DFT results

With BEEF-vdW, we obtain for rhombohedral Hg4ZnSe2Te3 (space group R3m) (+1.5% [0001]/[1-100] shear strain) a strain energy of 0.300 meV per atom and a stress in shear of 0.162 GPa.
With GGA-PBEsol, we obtain for CuInSi2O6 (space group R3) (+1% biaxial strain in the (0001) plane) a strain energy of 2.525 meV per atom and an average in-plane stress (tensile positive) of 4.405 GPa.
Calculations on Mg2ZnO3 (space group I4/mmm) (+1% biaxial strain in the (100) plane, other dimensions held) with GGA-PBEsol yield a strain energy of 2.155 meV per atom and an average in-plane stress (tensile positive) of 3.967 GPa.
With GFN1-xTB (tight binding), we obtain for Ga2Al3BAs6 (space group Cm) (+1.2% biaxial strain in the (010) plane) a strain energy of 2.461 meV per atom and an average in-plane stress (tensile positive) of 1.572 GPa.
Calculations on trigonal Te (space group P3_121) (-1.2% strain applied along the [0001] axis) with GGA-PBEsol (remark: doubtful: it relaxed to a cell whose proportions differ from the given one's by over 8%) yield a strain energy of 0.797 meV per atom and a uniaxial normal stress (compression negative) of -0.656 GPa.
With GGA-PBEsol, we obtain for FePd6Ni2 (space group Fmmm) (+2.4% biaxial strain in the (001) plane, other dimensions held) (remark: doubtful) a strain energy of 19.49 meV per atom.
With GGA-PBEsol, we obtain for orthorhombic WO3 (space group Pbcn) ((001)-plane biaxial strain: -2%) a strain energy of 3.210 meV per atom and an average in-plane stress (tensile positive) of -1.174 GPa.
Calculations on tetragonal CaCuAsF (space group P4/nmm) (-1% strain applied along the [100] axis) with PET-OMat-S (machine-learned potential) yield a strain energy of 0.467 meV per atom and a uniaxial normal stress (compression negative) of -0.875 GPa.
With GGA-PBEsol, we obtain for orthorhombic YSc3In2N6 (space group Amm2) ((001)-plane biaxial strain: -3.6%) a strain energy of 37.19 meV per atom and an average in-plane stress (tensile positive) of -13.44 GPa.
With MEAM (force field), we obtain for tetragonal Fe5Co4Ni (space group P4/m) (+1.5% [100]/[001] shear strain) a strain energy of 1.250 meV per atom and a stress in shear of 2.295 GPa.
With GAM, we obtain for Cu2CdGeTe4 (space group I-42m) (+2% uniaxial strain along [001]) a strain energy of 1.112 meV per atom and a uniaxial normal stress (compression negative) of 0.634 GPa.
Calculations on Co2Ni2Cu3 (space group Imm2) (-1.5% uniaxial strain along [001]) with EAM (force field) yield a strain energy of 1.656 meV per atom and a uniaxial normal stress (compression negative) of -3.233 GPa.
With SevenNet-0 (machine-learned potential), we obtain for PdNi3GeSi3 (space group R3) (-2% uniaxial strain along [11-20]) a strain energy of 1.036 meV per atom and a uniaxial normal stress (compression negative) of -1.369 GPa.
With PET-OMAD-S (machine-learned potential), we obtain for monoclinic ordered Ti0.5Zr0.5N (space group C2/m) (+0.8% strain applied along the [010] axis) a strain energy of 0.648 meV per atom and a uniaxial normal stress (compression negative) of 2.385 GPa.
With GGA-PBEsol, we obtain for tetragonal CaAuGa6 (space group P4/mmm) ((001)-plane biaxial strain: +3%) a strain energy of 5.953 meV per atom and an average in-plane stress (tensile positive) of 1.602 GPa.
Calculations on monoclinic VWGe4 (space group C2/m) ((100)-plane biaxial strain: -0.8%) with PET-MAD-S 1.6 (machine-learned potential) yield a strain energy of 2.028 meV per atom and an average in-plane stress (tensile positive) of -2.773 GPa.
Calculations on pyrite-type PtN2 (+1.5% axial strain along [001] at fixed cross-section) with r²SCAN yield a strain energy of 4.769 meV per atom and a uniaxial normal stress (compression negative) of 10.63 GPa.
Calculations on rhombohedral In2Ga2BAs5 (space group R3m) ((0001)-plane biaxial strain: -1.5%) with MACE-MPA-0 (machine-learned potential) yield a strain energy of 4.284 meV per atom and an average in-plane stress (tensile positive) of -1.919 GPa.
Calculations on tetragonal BaSr2Ti3O9 (space group P4/mmm) ((100)-plane biaxial strain: -0.5%) with rigid-ion Morse (force field) yield a strain energy of 0.469 meV per atom and an average in-plane stress (tensile positive) of -1.218 GPa.
Calculations on tetragonal Ti2FePd9 (space group P4/mmm) (+4.5% [001]/[100] shear strain) with EAM (force field) yield a strain energy of 5.947 meV per atom and a stress in shear of 2.820 GPa.
With PET-OMat-S (machine-learned potential), we obtain for tetragonal LaMn2GeSi (space group I4mm) ((001)-plane biaxial strain: +1.5%) a strain energy of 3.325 meV per atom and an average in-plane stress (tensile positive) of 1.851 GPa.
Calculations on monoclinic InGaAl2P2SbAs (space group Cm) ((010)-plane biaxial strain: -3%) with r²SCAN yield a strain energy of 20.56 meV per atom and an average in-plane stress (tensile positive) of -4.492 GPa.
Calculations on L12 Pd3Sn (space group Pm-3m) ((001)-plane biaxial strain: -2%) with PET-OMat-S (machine-learned potential) yield a strain energy of 8.162 meV per atom and an average in-plane stress (tensile positive) of -4.212 GPa.
With GGA-PBEsol, we obtain for monoclinic BiNbO4 (space group C2/c) ((010)-plane biaxial strain: -1.5%) a strain energy of 5.657 meV per atom and an average in-plane stress (tensile positive) of -4.551 GPa.
Calculations on tetragonal CaRuCuSi2 (space group I-4m2) ((001)-plane biaxial strain: -1%) with PET-OMat-S (machine-learned potential) yield a strain energy of 1.625 meV per atom and an average in-plane stress (tensile positive) of -1.597 GPa.
With r²SCAN, we obtain for cubic Mg2GeSe4 (space group Fd-3m) ((001)-plane biaxial strain: +1.5%) a strain energy of 2.601 meV per atom and an average in-plane stress (tensile positive) of 1.216 GPa.
Calculations on Mn2CrGeS6 (space group R3) (+4.5% uniaxial strain along [0001], other dimensions held) with MACE-MPA-0 (machine-learned potential) yield a strain energy of 9.896 meV per atom and a uniaxial normal stress (compression negative) of 3.860 GPa.
With GGA-PBEsol, we obtain for rhombohedral InGaPSb (space group R3m) (+1.5% strain applied along the [11-20] axis) a strain energy of 1.271 meV per atom and a uniaxial normal stress (compression negative) of 1.038 GPa.
Calculations on tetragonal La2Ir4GeSi3 (space group P-4m2) ((001)-plane biaxial strain: -1.2%) with GGA-PBEsol yield a strain energy of 4.458 meV per atom and an average in-plane stress (tensile positive) of -3.287 GPa.
Calculations on tetragonal CrCoPt6 (space group P4mm) ((001)-plane biaxial strain: -2%) with PET-OMat-S (machine-learned potential) yield a strain energy of 9.885 meV per atom and an average in-plane stress (tensile positive) of -5.763 GPa.
Calculations on monoclinic Pb2YNbO6 (space group C2/m) (+2.4% (001) biaxial strain, out-of-plane dimension fixed) with HSE (remark: doubtful: two programs disagree under PBEsol) yield a strain energy of 15.10 meV per atom.
With rVV10, we obtain for monoclinic C6Cl2N2S4 (space group P2_1/c) (+2.4% (001) biaxial strain, out-of-plane dimension fixed) a strain energy of 1.647 meV per atom and an average in-plane stress (tensile positive) of 0.617 GPa.